Computed values

ωB97X-D3(BJ) predicts that the transition structure for formation of NbBr₄Cl and SiBrCl₃ via gas-phase ligand exchange of NbBr₅ with SiCl₄ (S = 0 pathway) has a Si-Br distance (forming bond) of 2.46 Å and a Si-Br Mayer bond order (forming bond) of 0.70.
B3LYP-D4/C-PCM gives the first transition state in the aqueous cleavage of the Si-Br bond of Si(SiH3)3-Br (a cluster model of silicon after a halogen's etch) by HF2⁻ (6 further explicit waters, etchant at 1 mol/L, associative path; at this point: Si-F forms) a Si-Br distance (bond to the leaving group) of 2.395 Å, a magnitude of the imaginary frequency of 65 cm-1, a Si-F distance (forming bond) of 2.412 Å and an angle between the forming bond and the bond to the leaving group of 176 degrees.
ωB97X-D3(BJ) predicts that the transition state of the gas-phase silylation NbBr5 + Si2Cl6 → Nb(SiCl3)Br4 + SiBrCl3 (singlet path) has a Si-Br distance (forming bond) of 2.28 Å and a Si-Br Mayer bond order (forming bond) of 0.95.
ωB97X-D3(BJ) predicts that the transition state of the gas-phase ligand exchange SiBr3CH3 + Al(CH3)3 → SiBr2(CH3)2 + Al(CH3)2Br (singlet path) has a Si-Br distance (breaking bond) of 2.35 Å, a Si-Br Mayer bond order (breaking bond) of 0.82, a Al-C distance (breaking bond) of 2.09 Å, a Al-C Mayer bond order (breaking bond) of 0.59, a Si-C distance (forming bond) of 2.24 Å and a Si-C Mayer bond order (forming bond) of 0.61.
ωB97X-D3(BJ) predicts that the pre-reactive complex for gas-phase ligand exchange between ScHBr₂ and SiH₄ to form ScH₂Br and SiH₃Br (singlet spin state) has a Si-Br distance (bond that the reaction forms) of 3.59 Å and a Si-Br Mayer bond order (bond that the reaction forms) of 0.03.